Simulation summary

We ran MACE-MPA-0 (machine-learned potential) on ScNbO4 in I4_1/a and found that its minimum optical phonon frequency ω_min at the Γ point (imaginary modes negative) is 51.81 cm⁻¹.

We ran DD-PBE0 on α-PbO in P4/nmm and found that its calculated band-gap energy is 2.0 eV. Experiment gives it a band gap of 1.9 eV (tetragonal, indirect).

When VNi5 in C2/m is calculated with hybrid DFT (HSE06), the mean atomic volume is 11 Å^3/atom.

We ran r²SCAN-L on Ti3Pt4 in I4/mmm and found that its DOS within ~0.2 eV of E_F is 0.782 states/eV per atom.

We ran MACE-MPA-0 (machine-learned potential) on Nb2TiMo in Cmm2 and found that its minimum optical phonon frequency ω_min at the Γ point (imaginary modes negative) is 79.28 cm⁻¹.

We ran hybrid DFT (HSE06) on MoCuZn in P4mm (at the lattice parameters of MoIrZn) and found that its DOS within ~0.2 eV of E_F is 0.333 states/eV per atom.

We ran DFT (PBEsol) on K2GeMoN4 in I-4 and found that its formation energy from the elements is -0.4 eV per atom.

When KTe in Pbam (at the lattice parameters of RbTe) is calculated with DFT (PBEsol), the calculated lowest direct bandgap is 0.786 eV.

When ordered CsCuTe0.25Se0.75 in Cm is calculated with MS-B86bl (remark: doubtful: it includes the strain energy of another functional's geometry), the alloy formation enthalpy from the Cmcm parent compounds CsCuSe and CsCuTe is 3.943 meV atom⁻¹.

When K2Cd2F4BrCl in I4mm is calculated with DFT (r2SCAN), the formation energy from the elements is -2.3 eV per atom.

When Sn3Ge2C in I-4m2 is calculated with rev-vdW-DF2, the formation energy from the elements is 0.5 eV per atom.

When FrCs2I3F6 in C2/m is calculated with r²SCAN+D4, the average electronic part of the relative permittivity is 2.700 and the orientationally averaged refractive index in the long-wavelength limit is 1.643.

We ran hybrid DFT (HSE06) on Sc2NiAg in P4/mmm and found that its C13 is 77.80 GPa, its C33 is 117.1 GPa, its C44 is 43.66 GPa, its VRH Poisson's ratio is 0.324, its polycrystalline longitudinal sound velocity is 4.956 km s⁻¹ and its polycrystalline transverse sound velocity is 2.531 km s⁻¹.

When K2Li4BiAs in Pmm2 is calculated with MACE-MPA-0+D3(BJ) (machine-learned potential), the formation energy from the elements is -0.5 eV per atom.

We ran DFT (PBEsol) on CsRb2InBr2Cl2 in P2/m and found that its bulk modulus is 16 GPa.

When Heusler MnFe2Si (uniaxial strain ∥ [001]: +1.5%) is calculated with DFT (PBEsol) (remark: without LO-TO splitting), the highest Γ-point phonon frequency is 350 cm⁻¹.